{"compound": "CaRh3B2", "space_group": "P6/mmm", "system": "structure optimized with r2SCAN", "method": "r²SCAN", "Fermi velocity averaged over the Fermi surface [×10⁵ m/s]": 6.74}
{"compound": "Ir substitutional at the W site of freestanding single-layer 2H-WS2", "method": "rev-vdW-DF2", "remark": "such values missed their lab check", "charge-state transition level (+1/+2) referenced to the VBM [eV]": -0.52, "charge-state transition level (+1/+2) under the CBM [eV]": 2.38, "ε(+2/+1) vs. vacuum [eV]": -6.45, "charge-state transition level (0/+1) referenced to the VBM [eV]": 0.53, "charge-state transition level (0/+1) under the CBM [eV]": 1.33, "ε(+1/0) vs. vacuum [eV]": -5.40}